First-principles data

1. La1 Mg2 Zn2 (#139), -2% biaxial strain in the (110) plane: DFT-PBEsol density of electronic states g(E) within roughly 0.2 eV on either side of the Fermi level 0.882 states/eV per atom, strain energy per atom 5.859 meV per atom, direction-averaged in-plane stress σ_ip (positive for tension) -2.065 GPa
2. Fe2 Pb1 Ti1 (#225): BEEF-vdW density of electronic states g(E) within roughly 0.2 eV on either side of the Fermi level 0.407 states/eV per atom, average Fermi velocity 1.397 10⁵ m/s, VRH shear modulus G 84.12 GPa, modulus of elasticity (Hill average) 215.4 GPa, C11 272.4 GPa, C12 109.2 GPa
3. Al1 Pd2 (#139): DFT-PBEsol density of electronic states g(E) within roughly 0.2 eV on either side of the Fermi level 0.323 states/eV per atom, intraband plasma frequency ω_p (isotropic average) 6.798 eV, Drude ħω_p (ab-plane component) 6.623 eV, ω_p ∥ c 7.134 eV, direction-averaged ρλ 9.970 10⁻¹⁶ Ω m², ρλ perpendicular to the c-axis 10.13 10⁻¹⁶ Ω m²
4. Nb3 W4 (#139): DFT (LDA) density of electronic states g(E) within roughly 0.2 eV on either side of the Fermi level 0.496 states/eV per atom
5. Nb5Mo3 (P4/mmm), +2% biaxial strain in the (100) plane: HISS density of electronic states g(E) within roughly 0.2 eV on either side of the Fermi level 0.739 states/eV per atom, strain energy per atom 17.47 meV per atom, direction-averaged in-plane stress σ_ip (positive for tension) 7.939 GPa
6. Ru1 Si1 Ti1 (#189): DFT-PBEsol density of electronic states g(E) within roughly 0.2 eV on either side of the Fermi level 0.648 states/eV per atom
7. Ba2 Bi1 O6 Sn1 (#225): LDA (VWN) density of electronic states g(E) within roughly 0.2 eV on either side of the Fermi level 0.112 states/eV per atom
8. Sc2SbSe (R3m), on the lattice of Sc2SbTe: DFT (r2SCAN) density of electronic states g(E) within roughly 0.2 eV on either side of the Fermi level 0.753 states/eV per atom, average Fermi velocity 2.529 10⁵ m/s, intraband plasma frequency ω_p (isotropic average) 2.620 eV, Drude ħω_p (ab-plane component) 2.959 eV, ω_p ∥ c 1.755 eV, direction-averaged ρλ 20.21 10⁻¹⁶ Ω m²
9. La1 Ti2 Zn4 (#139): DFT (r2SCAN) density of electronic states g(E) within roughly 0.2 eV on either side of the Fermi level 0.622 states/eV per atom
10. LuNiGa (P-6m2): hybrid DFT (HSE06) density of electronic states g(E) within roughly 0.2 eV on either side of the Fermi level 0.546 states/eV per atom, average Fermi velocity 5.563 10⁵ m/s
11. Ga1 Sc1 (#63): r2SCAN+D3(BJ)-ATM density of electronic states g(E) within roughly 0.2 eV on either side of the Fermi level 0.770 states/eV per atom, average Fermi velocity 3.233 10⁵ m/s, intraband plasma frequency ω_p (isotropic average) 3.621 eV, direction-averaged ρλ 13.82 10⁻¹⁶ Ω m²
12. PdNb2Se6 (C2/m), on the lattice of PdNb2S6: rVV10 density of electronic states g(E) within roughly 0.2 eV on either side of the Fermi level 0.233 states/eV per atom
13. CaPtPb2O6 (Cmmm): mBEEF (remark: doubtful) density of electronic states g(E) within roughly 0.2 eV on either side of the Fermi level 0.193 states/eV per atom
14. La1 Mg1 Pd2 Zn1 (#119), on the lattice of SrMgPd2Zn: DFT (LDA) density of electronic states g(E) within roughly 0.2 eV on either side of the Fermi level 0.526 states/eV per atom
15. Al6 Ge2 Pt1 (#189): DFT (r2SCAN) density of electronic states g(E) within roughly 0.2 eV on either side of the Fermi level 0.261 states/eV per atom
16. Ag1 Al3 Cu1 Ni1 Zr3 (#174): vdW-DF-C09 density of electronic states g(E) within roughly 0.2 eV on either side of the Fermi level 0.542 states/eV per atom